Simulation summary

Sn₃FeRe₂ (space group Cmmm) | DFT-PBEsol | magnetic moment 0.39 μB/atom
B₅P₃AsSb (space group R3m) | PET-MAD-S 1.6 (machine-learned potential) | elastic constant C44 115.0 GPa | Poisson's ratio (Hill average) 0.165 | Vickers hardness (empirical estimate) 19.42 GPa | longitudinal speed of sound in a polycrystal 8.642 km/s | transverse speed of sound in a polycrystal 5.473 km/s | elastic Debye temperature 756.6 K
ordered Ga₀.₇₅Al₀.₂₅As₀.₅Sb₀.₅ (space group Pmm2) | LDA+SOC | volume 24.9 Å³/atom
SiSn3O8 (space group C2/m) | DFT-PBEsol | volume 11.0 Å³/atom
Pb₂SrCs₂Se₄ (space group C2/m), (001)-plane biaxial strain: -0.5% | DD-RSH-CAM | computed band gap 2.11 eV
cubic cesium metatantalate | DFT (LDA) | computed band gap 1.76 eV
Cu6InSn (space group Fm-3m), on the lattice of Ag6InSn | rev-vdW-DF2 | density of states within about 0.2 eV of the Fermi level 0.383 states/eV per atom
MgYAu4 (space group F-43m) | HSE12s | volume 20.2 Å³/atom
NiIrSi₄ (space group P4/mmm) | DFT-HSE06 | volume 14.0 Å³/atom
NiLa₂P₂ (space group I4/mmm), (100)-plane biaxial strain: +1.5% | PBEsol+DMFT | largest lasting moment of a d shell in the paramagnet 0.193 μB | largest instantaneous moment of a d shell 0.981 μB | mass enhancement of the quasiparticles 1.292
IrV₅ (space group Cmmm) | DFT-PBEsol | longitudinal speed of sound in a polycrystal 6.143 km/s | transverse speed of sound in a polycrystal 3.090 km/s | elastic Debye temperature 438.8 K
MnTi₃Hf₂ (space group R3̄m) | DFT-r2SCAN (remark: without LO-TO splitting) | highest zone-center phonon 262 cm-1
Li2RaGeSe4 (space group I-42m) | r²SCAN+D3(BJ)-ATM | electron effective mass 0.42 m_e
lanthanum tribromide (space group Cmcm) | rVV10 | formation energy -2.34 eV/atom [measured: LaBr3 (P63/m): formation enthalpy = -218.7 kcal/mol]
Bi3SbGe2O10 (space group P1) | DFT-r2SCAN | electron effective mass 0.55 m_e
L12 Mn₃Ge, ε = +2.4% along [001], all other strain components zero | r²SCAN+SOC | computed band gap 0.00 eV [measured: unstrained Mn3Ge (phase not stated): band gap = 0 eV (a metal, no gap)]